Calculated properties

- C₁₀H₆Br₂AgI₄N₂ (P1̄, #2), at 3 GPa: HSE06+D3(BJ) (remark: doubtful: the average over energy may be far from the value at the Fermi level itself, and can even change the other way) density of states within about 0.4 eV of the Fermi level 0.114 states/eV per atom
- CaNi₃CuB (P6/mmm, #191): r²SCAN density of states within about 0.4 eV of the Fermi level 0.358 states/eV per atom
- NbW₅Mo₆ (Immm, #71): HSE06 density of states within about 0.4 eV of the Fermi level 0.361 states/eV per atom
- NbPt₃S₃Se₅ (P3m1, #156): optB86b-vdW density of states within about 0.4 eV of the Fermi level 0.364 states/eV per atom
- NdBiSbO₄I (I4/mmm, #139): PBEsol+SOC density of states within about 0.4 eV of the Fermi level 0.613 states/eV per atom, largest spin moment on one atom 2.761 μB, largest orbital moment on one atom, in size 1.841 μB
- PtNi₃Si₄ (Cmc2₁, #36), +1.5% shear strain between [100] and [010]: GGA-PBEsol density of states within about 0.4 eV of the Fermi level 0.285 states/eV per atom, energy relative to the unstrained cell 0.978 meV/atom, shear stress 1.668 GPa
- Cu₃W₁₃ (Amm2, #38): HSE06 density of states within about 0.4 eV of the Fermi level 0.498 states/eV per atom
- CrNi2 (Pnma): vdW-DF density of states within about 0.4 eV of the Fermi level 1.239 states/eV per atom
- Cr₄CP₃ (C2, #5), at 4 GPa: optB88-vdW density of states within about 0.4 eV of the Fermi level 0.656 states/eV per atom
- MgV₂S₄ (Fd3̄m, #227): r²SCAN density of states within about 0.4 eV of the Fermi level 0.605 states/eV per atom, spin polarisation near the Fermi level 99.99 %, largest spin moment on one atom 1.924 μB
- HfFe₂Pd₉ (P4/mmm, #123), +1% biaxial strain in the (110) plane: HSE06 density of states within about 0.4 eV of the Fermi level 0.319 states/eV per atom, spin polarisation near the Fermi level -16.20 %, largest spin moment on one atom 3.893 μB
- Co2BC3 (Fmmm): HSE12s (remark: doubtful: it relaxed to a cell whose proportions differ from the given one's by over 8%) density of states within about 0.4 eV of the Fermi level 0.130 states/eV per atom, spin polarisation near the Fermi level -25.40 %, largest spin moment on one atom 2.148 μB